Computed values

We ran HSE06 on r2SCAN geometries on P42/mnm SnO₂ with [S_O] = 1.7×10²¹ cm⁻³ (3.12% of O sites) (periodic array of neutral dopants, at the undoped r2SCAN lattice, site symmetry m, no spin-orbit coupling) (remark: not checked against measurements; another form is close in energy, and other methods may prefer it) and found that its energy shift upon doping of the lowest component of the split valence band maximum is -0.149 eV, its spectral weight carried by the lowest component of the split valence band maximum is 76 %, its valence band edge shift due to doping (second split component from the bottom) is 0.630 eV and its spectral weight of the second-lowest sublevel of the split valence band edge is 14 %.
When the monoclinic β polymorph of Ga₂O₃ (C2/m) with O-site H doping (site fraction 2.78%, dopant density 1.6×10²¹/cm³) (periodic array of neutral dopants, site beside 3 Ga (1 of them tetrahedral), at the undoped r2SCAN lattice, site symmetry m, no spin-orbit coupling) is calculated with r²SCAN (remark: not checked against measurements; another form is close in energy, and other methods may prefer it), the energy shift upon doping of the lowest component of the split valence band maximum is -0.074 eV, the spectral weight carried by the lowest component of the split valence band maximum is 29 %, the valence band edge shift due to doping (second split component from the bottom) is -0.028 eV and the spectral weight of the second-lowest sublevel of the split valence band edge is 56 %.
We ran LAK on r2SCAN geometries on ZnO (P63mc) at a doping level of 2.6×10²¹ cm⁻³ (6.25% substitution of O by Se) (periodic array of neutral dopants, at the undoped r2SCAN lattice, no spin-orbit coupling) (remark: not checked against measurements; the valence band edge is ill-defined) and found that its energy shift upon doping of the lowest component of the split valence band maximum is -0.095 eV, its spectral weight carried by the lowest component of the split valence band maximum is 52 %, its valence band edge shift due to doping (second split component from the bottom) is 0.637 eV and its spectral weight of the second-lowest sublevel of the split valence band edge is 31 %.
We ran LAK on r2SCAN geometries on 3C-SiC (F-43m) with In on 1.56% of the C sites (7.6×10²⁰ cm⁻³) (periodic array of neutral dopants, at the undoped r2SCAN lattice, no spin-orbit coupling) (remark: not checked against measurements) and found that its energy of the lowest majority-spin VBM-derived level relative to the undoped VBM is -0.116 eV, its spectral weight of the lowest level of the split valence band edge (majority spin) is 88 %, its energy of the second-lowest majority-spin VBM-derived level relative to the undoped VBM is 1.610 eV and its VBM spectral weight in the second lowest of its split levels (majority spin) is 8 %.
When the monoclinic β polymorph of Ga₂O₃ (C2/m) with Ga-site B doping (site fraction 4.17%, dopant density 1.6×10²¹/cm³) (periodic array of neutral dopants, site beside 4 O, at the undoped r2SCAN lattice, site symmetry m, no spin-orbit coupling) is calculated with LAK on r2SCAN geometries (remark: not checked against measurements; another form is close in energy, and other methods may prefer it), the energy shift upon doping of the lowest component of the split valence band maximum is 0.042 eV, the spectral weight carried by the lowest component of the split valence band maximum is 68 %, the valence band edge shift due to doping (second split component from the bottom) is 0.179 eV and the spectral weight of the second-lowest sublevel of the split valence band edge is 8 %.
When S-site-doped 2H-WS₂ (P63/mmc) with an atomic ratio N/(S + N) of 1.56% (5.7×10²⁰ cm⁻³) (bulk layered crystal, periodic array of neutral dopants, at the undoped r2SCAN+rVV10 lattice, no spin-orbit coupling) is calculated with r2SCAN on r2SCAN+rVV10 geometries (remark: not checked against measurements), the energy shift upon doping of the lowest component of the split valence band maximum is -0.695 eV, the spectral weight carried by the lowest component of the split valence band maximum is 12 %, the valence band edge shift due to doping (second split component from the bottom) is 0.137 eV and the spectral weight of the second-lowest sublevel of the split valence band edge is 86 %.
When SiGe (F-43m) with Tl on 6.25% of the Ge sites (1.5×10²¹ cm⁻³) (ordered alloy, periodic array of neutral dopants, at the undoped r2SCAN lattice, no spin-orbit coupling) is calculated with r²SCAN (remark: not checked against measurements), the energy shift upon doping of the lowest component of the split valence band maximum is -0.934 eV, the spectral weight carried by the lowest component of the split valence band maximum is 12 %, the valence band edge shift due to doping (second split component from the bottom) is 0.306 eV and the spectral weight of the second-lowest sublevel of the split valence band edge is 85 %.
When As-site-doped InAs (F-43m) with 6.6×10²⁰ Ge atoms per cm³ (3.7% of that sublattice) (periodic array of neutral dopants, at the undoped r2SCAN+rVV10 lattice, no spin-orbit coupling) is calculated with HSE06 on r2SCAN geometries (remark: not checked against measurements), the energy shift upon doping of the lowest component of the split valence band maximum is -0.449 eV, the spectral weight carried by the lowest component of the split valence band maximum is 12 %, the valence band edge shift due to doping (second split component from the bottom) is 0.179 eV and the spectral weight of the second-lowest sublevel of the split valence band edge is 87 %.